Computed values

r2SCAN+rVV10 predicts that Ba₂WO₃F₄ (Cc, no. 9) has an E_f of -3.50 eV per atom. HSE06 gives Mg3In2Sn3As8 (P-42m) a computed bandgap energy of 0.40 eV. PBEsol predicts that TlTa₆W₂Si₈N₂₀ (P6̄m2, no. 187) has a mean surface energy of the equilibrium morphology of 0.32 J/m^2, a dominant facet family's share of the equilibrium crystal shape (ECS) area of 92 %, a flatness of the equilibrium crystal shape of 19.88, an elongation of the equilibrium crystal shape of 1 and a sphericity of the Wulff shape of 0.30. HSE06 gives CaMgW₂O₈ (P2₁/c, no. 14) a computed min. direct gap of 6.65 eV, a crystallographic density D_x of 5.05 g/cm3 and a ΔE vs. competing phases of 36 meV atom⁻¹. OFR2 gives TaW₄ (I4/m, no. 87) a crystallographic density D_x of 18.99 g/cm3 and an electronic density of states at the Fermi level N(E_F) of 0.36 per eV per atom. r2SCAN gives ZrW₄Cu (P4/nmm, no. 129) a shear modulus of 103 GPa and a Young's modulus (Y) of 269 GPa. PBEsol predicts that V₃W₁₃SnAs (I4mm, no. 107) has a bulk elastic modulus of 235 GPa. r2SCAN+U predicts that the (0001) surface of Sr₂Ca₃V₃O₁₃ (P6₃/m, no. 176) (on: anion) has an anion-site hydrogen adsorption energy ΔE_ads of -2.82 eV.